Simulation summary

| crystal | space group | method | result |
|---|---|---|---|
| SrPd2GeSi | No. 107 | r2SCAN | EFG Vzz (Sr) -1.57 ×10²¹ V/m²; ηQ(Sr) 0.00; unsigned quadrupole coupling constant (QCC) of Sr 11.6 MHz; Sr NQR frequency ν_NQR (highest line) 1.93 MHz; EFG Vzz (Pd) 2.49 ×10²¹ V/m²; ηQ(Pd) 0.01 |
| Zr4CAs2N | P-3m1 | r2SCAN | plasma frequency ωp 3.67 eV; root mean square (RMS) electron velocity on the Fermi surface 4.77 ×10⁵ m/s; ρλ 18.0 ×10⁻¹⁶ Ω m²; min. plasma freq. 2.55 eV; ωp,max 4.11 eV; resistivity × MFP along the best axis 14.7 ×10⁻¹⁶ Ω m² |
| ThAl | No. 63 | r2SCAN | plasma frequency ωp 3.08 eV; root mean square (RMS) electron velocity on the Fermi surface 4.05 ×10⁵ m/s; ρλ 21.9 ×10⁻¹⁶ Ω m²; min. plasma freq. 2.15 eV; ωp,max 4.13 eV; resistivity × MFP along the best axis 12.3 ×10⁻¹⁶ Ω m² |
| L21 Ru2HfSn | - | r2SCAN | shear modulus 122 GPa; Young's modulus E 309 GPa; transverse contraction ratio 0.26; volumetric mass density 12.6 g/cc; incompressibility K 218 GPa; universal anisotropy index (5G_V/GR + KV/KR − 6) 0.00 |